Computed values

- Ga2S3 (Cm), electrons: r2SCAN + spin-orbit coupling Seebeck coefficient at 900 K and a carrier concentration of 1e+18 cm⁻³ -636 μV/K, Seebeck coefficient at 900 K and a carrier concentration of 1e+19 cm⁻³ -439 μV/K, Seebeck coefficient at 900 K and a carrier concentration of 1e+20 cm⁻³ -254 μV/K, Seebeck coefficient at 900 K and a carrier concentration of 1e+21 cm⁻³ -104 μV/K
- tetragonal Ti2Ni2AlSb (I-42d, tetragonal), p-type conduction: r2SCAN + spin-orbit coupling (remark: The undoped crystal's own electrons and holes change the coefficient by 10 μV/K or more up to 10¹⁹ per cm³ at 600 K and up to 10²⁰ at 900 K, and the second set's often at heavier doping and lower temperature too. Those values, of which some even have their sign reversed, hang on the gap, and on giving electrons and holes the same relaxation time. HSE06 gives these bands a gap of 0.79 eV) Seebeck coefficient at 900 K and a carrier concentration of 1e+18 cm⁻³ -259 μV/K, Seebeck coefficient at 900 K and a carrier concentration of 1e+19 cm⁻³ -152 μV/K, Seebeck coefficient at 900 K and a carrier concentration of 1e+20 cm⁻³ 370 μV/K, Seebeck coefficient at 900 K and a carrier concentration of 1e+21 cm⁻³ 257 μV/K
- Hg5Se4S (R3m), holes: r2SCAN + spin-orbit coupling (remark: The undoped crystal's own electrons and holes change the coefficient by 10 μV/K or more up to 10¹⁹ per cm³ at 300 K, up to 10²⁰ at 600 K and up to 10²⁰ at 900 K, and the second set's often at heavier doping and lower temperature too. Those values, of which some even have their sign reversed, hang on the overlap, and on giving electrons and holes the same relaxation time. r2SCAN can close a real gap. HSE06 gives these bands no gap) Seebeck coefficient at 900 K and a carrier concentration of 1e+18 cm⁻³ -58 μV/K, Seebeck coefficient at 900 K and a carrier concentration of 1e+19 cm⁻³ -42 μV/K, Seebeck coefficient at 900 K and a carrier concentration of 1e+20 cm⁻³ 119 μV/K, Seebeck coefficient at 900 K and a carrier concentration of 1e+21 cm⁻³ 121 μV/K
- tetragonal BaSrMg2F8 (I-4, tetragonal), p-type conduction: r2SCAN + spin-orbit coupling (remark: The holes are so heavy that they may hop rather than move in bands, which the calculation assumes) Seebeck coefficient at 900 K and a carrier concentration of 1e+18 cm⁻³ 904 μV/K, Seebeck coefficient at 900 K and a carrier concentration of 1e+19 cm⁻³ 706 μV/K, Seebeck coefficient at 900 K and a carrier concentration of 1e+20 cm⁻³ 508 μV/K, Seebeck coefficient at 900 K and a carrier concentration of 1e+21 cm⁻³ 310 μV/K
- monoclinic Mg3Al14O24 (Cm, monoclinic), n-type conduction: r2SCAN + spin-orbit coupling Seebeck coefficient at 900 K and a carrier concentration of 1e+18 cm⁻³ -519 μV/K, Seebeck coefficient at 900 K and a carrier concentration of 1e+19 cm⁻³ -323 μV/K, Seebeck coefficient at 900 K and a carrier concentration of 1e+20 cm⁻³ -144 μV/K
- tetragonal Pr2O2Te (I4/mmm, tetragonal), p-type conduction: HSE06 Seebeck coefficient at 900 K and a carrier concentration of 1e+18 cm⁻³ 753 μV/K, Seebeck coefficient at 900 K and a carrier concentration of 1e+19 cm⁻³ 555 μV/K, Seebeck coefficient at 900 K and a carrier concentration of 1e+20 cm⁻³ 357 μV/K, Seebeck coefficient at 900 K and a carrier concentration of 1e+21 cm⁻³ 166 μV/K
- hexagonal Na2O2 (P-62m, hexagonal), p-type conduction: r2SCAN + spin-orbit coupling Seebeck coefficient at 900 K and a carrier concentration of 1e+18 cm⁻³ 855 μV/K, Seebeck coefficient at 900 K and a carrier concentration of 1e+19 cm⁻³ 657 μV/K, Seebeck coefficient at 900 K and a carrier concentration of 1e+20 cm⁻³ 459 μV/K, Seebeck coefficient at 900 K and a carrier concentration of 1e+21 cm⁻³ 264 μV/K
- orthorhombic BaTiO3 (Amm2, orthorhombic), n-type conduction: r2SCAN + spin-orbit coupling Seebeck coefficient at 900 K and a carrier concentration of 1e+18 cm⁻³ -770 μV/K, Seebeck coefficient at 900 K and a carrier concentration of 1e+19 cm⁻³ -573 μV/K, Seebeck coefficient at 900 K and a carrier concentration of 1e+20 cm⁻³ -379 μV/K, Seebeck coefficient at 900 K and a carrier concentration of 1e+21 cm⁻³ -207 μV/K
- triclinic BaGeB2S6 (P1, triclinic), n-type conduction: r2SCAN + spin-orbit coupling Seebeck coefficient at 900 K and a carrier concentration of 1e+18 cm⁻³ -749 μV/K, Seebeck coefficient at 900 K and a carrier concentration of 1e+19 cm⁻³ -551 μV/K, Seebeck coefficient at 900 K and a carrier concentration of 1e+20 cm⁻³ -353 μV/K, Seebeck coefficient at 900 K and a carrier concentration of 1e+21 cm⁻³ -158 μV/K
- gamma-LiBO2, p-type conduction: r2SCAN + spin-orbit coupling Seebeck coefficient at 900 K and a carrier concentration of 1e+18 cm⁻³ 876 μV/K, Seebeck coefficient at 900 K and a carrier concentration of 1e+19 cm⁻³ 677 μV/K, Seebeck coefficient at 900 K and a carrier concentration of 1e+20 cm⁻³ 480 μV/K, Seebeck coefficient at 900 K and a carrier concentration of 1e+21 cm⁻³ 286 μV/K
- kieserite (MgSO4·H2O), p-type conduction: HSE06 + spin-orbit coupling (remark: The holes are so heavy that they may hop rather than move in bands, which the calculation assumes) Seebeck coefficient at 900 K and a carrier concentration of 1e+18 cm⁻³ 862 μV/K, Seebeck coefficient at 900 K and a carrier concentration of 1e+19 cm⁻³ 664 μV/K, Seebeck coefficient at 900 K and a carrier concentration of 1e+20 cm⁻³ 466 μV/K, Seebeck coefficient at 900 K and a carrier concentration of 1e+21 cm⁻³ 270 μV/K
- fluorite-type RaF2, p-type conduction: HSE06 + spin-orbit coupling Seebeck coefficient at 900 K and a carrier concentration of 1e+18 cm⁻³ 890 μV/K, Seebeck coefficient at 900 K and a carrier concentration of 1e+19 cm⁻³ 692 μV/K, Seebeck coefficient at 900 K and a carrier concentration of 1e+20 cm⁻³ 493 μV/K, Seebeck coefficient at 900 K and a carrier concentration of 1e+21 cm⁻³ 295 μV/K